Calculated properties

We ran PBEsol on C2HfN2Ti3 [I4/mmm] and found that its formation energy from the elements is -1.41 eV per atom.

We ran HSE06 on Cu2InAlSeS3 [P1] and found that its mean interatomic distance between selenium and its 4 nearest neighbouring atoms is 2.475 Å.

We ran r2SCAN on ScZr3 [Pmm2] (on the lattice of YZr3) (remark: doubtful: the average over energy may be far from the value at the Fermi level itself, and can even change the other way) and found that its electronic density of states near the Fermi level (within about 0.2 eV) is 0.903 states/eV per atom and its ⟨v_F⟩ is 2.603 10⁵ m/s.

When HgSnSr [P63mc] is calculated with r2SCAN+rVV10+SOC, the volume is 28.3 A^3/atom.

When CsH2I4Rb [I422] is calculated with PBEsol (remark: without LO-TO splitting), the highest optical phonon frequency at Γ is 902 cm-1.

We ran PET-OMAD-S (machine-learned potential) on Al5As3GaP3 [P3m1] and found that its volume is 21.6 A^3/atom.

We ran r2SCAN on ordered Mg0.2Cd0.8S [R3m] (biaxially strained by -1.2% in the (11-20) plane) and found that its volume is 24.5 A^3/atom.

When SrTiF6 (strontium hexafluorotitanate) [R-3m] is calculated with PBEsol, the bulk modulus K is 64 GPa.

When Mg3BN3 [P63/m] is calculated with PET-OMAD-S (machine-learned potential), the second-order elastic constant C44 is 90.86 GPa, the VRH Poisson's ratio is 0.236, the polycrystalline longitudinal sound velocity is 9.281 km s⁻¹, the polycrystalline transverse sound velocity is 5.452 km s⁻¹ and the elastic Debye temperature θ_D is 832.2 K.

When ordered AlAs0.2Sb0.8 [R3m] is calculated with PBEsol, the formation energy from the elements is -0.15 eV per atom.

We ran LDA on CMn4N [Fdd2] and found that its net magnetization is 1.24 Bohr magnetons per atom.

When Al2As3In2P [Pmm2] is calculated with PBEsol, the formation energy from the elements is -0.32 eV per atom.

When Al4CuNiTa4 [Amm2] is calculated with PBEsol, the formation energy from the elements is -0.25 eV per atom.

We ran HSE06 on AgAl2CuO4 [P-6m2] ((0001) biaxial strain, ε_∥ = +1%, ε_⊥ = 0) and found that its theoretical direct band gap is 3.592 eV.

When Bi2LaY [C2/m] is calculated with HISS, the volume is 33.9 A^3/atom.

When ordered Al0.75In0.25Se2 [Cm] is calculated with PET-OMat-S+D3(BJ) (machine-learned potential), the volume is 22.9 A^3/atom.

We ran r2SCAN+SOC on Cu3Sn [I4/mmm] and found that its electronic density of states near the Fermi level (within about 0.2 eV) is 0.222 states/eV per atom and its ⟨v_F⟩ is 10.26 10⁵ m/s.

When AgBi3S6 [P-1] (+0.8% uniaxial strain along [010]) is calculated with r2SCAN, the wavenumber of the lowest-lying optical phonon at the Brillouin zone centre (negative if imaginary) is 30.27 cm-1.

When AlPtSi [P4/nmm] is calculated with PBEsol, the formation energy from the elements is -0.73 eV per atom.

We ran PET-MAD-S 1.6 (machine-learned potential) on ordered In0.8Ga0.2Sb [I-4] and found that its wavenumber of the lowest-lying optical phonon at the Brillouin zone centre (negative if imaginary) is 53.42 cm-1.

When LaSeSnY [R3m] is calculated with PET-MAD-S 1.6 (machine-learned potential), the wavenumber of the lowest-lying optical phonon at the Brillouin zone centre (negative if imaginary) is 96.40 cm-1.

When ordered La2Se1.5S1.5 [Pmc21] is calculated with HISS, the theoretical E_gap is 1.83 eV.

We ran N12 on Cd3Se2SnTe2 [R3m] (at the lattice parameters of SnGe3Se2Te2) and found that its electronic density of states near the Fermi level (within about 0.2 eV) is 0.200 states/eV per atom.

When CdHg2Zn2Se5 [R3m] (+1.2% biaxial strain in the (0001) plane) is calculated with r2SCAN+D4, the strain energy is 2.110 meV atom⁻¹ and the average in-plane normal stress (+ tensile, − compressive) is 1.064 GPa.

When As2BeCsK2Rb [R3m] is calculated with HSE06, the maximum phonon frequency at Γ (simulation cell) is 785.1 cm-1 and the ΔH_mix relative to Cs2K2BeAs2 (R-3m) and Rb2K2BeAs2 (R-3m) is 3.337 meV atom⁻¹.

When Al3AsGaSb3 [R3m] (uniaxial [1-100] strain of -1.5%) is calculated with PBEsol (remark: doubtful: the gap is so narrow that the bands may be crossed or inverted), the theoretical E_gap is 0.14 eV.

We ran SevenNet-l3i5 (machine-learned potential) on Fe2Ge2LaSi4Y [Amm2] and found that its Voigt–Reuss–Hill shear modulus is 33.56 GPa, its Hill-averaged Young's modulus is 91.72 GPa, its VRH Poisson's ratio is 0.366, its polycrystalline longitudinal sound velocity is 5.235 km s⁻¹, its polycrystalline transverse sound velocity is 2.403 km s⁻¹ and its elastic Debye temperature θ_D is 313.2 K.

When CdLiPTe4 [I-4] is calculated with PET-OMat-S (machine-learned potential), the wavenumber of the lowest-lying optical phonon at the Brillouin zone centre (negative if imaginary) is 18.63 cm-1.

We ran RPA@r2SCAN on Ca2BiCl [R-3m] and found that its formation energy from the elements is -1.50 eV per atom.

When CN2Ru2Ti [P-3m1] is calculated with PBEsol, the volume is 9.5 A^3/atom.

When ordered ZnS0.5Te0.5 [P3m1] is calculated with PET-OMAD-S (machine-learned potential), the Voigt–Reuss–Hill shear modulus is 26.29 GPa, the Hill-averaged Young's modulus is 68.67 GPa, the second-order elastic constant C11 is 98.92 GPa, the second-order elastic constant C12 is 43.84 GPa, the second-order elastic constant C13 is 31.81 GPa and the second-order elastic constant C33 is 118.7 GPa.

When CdAs2 (cadmium diarsenide) [I4122] (biaxially strained by -2% in the (001) plane) is calculated with PET-MAD-S 1.6 (machine-learned potential), the strain energy is 3.974 meV atom⁻¹ and the average in-plane normal stress (+ tensile, − compressive) is -1.244 GPa.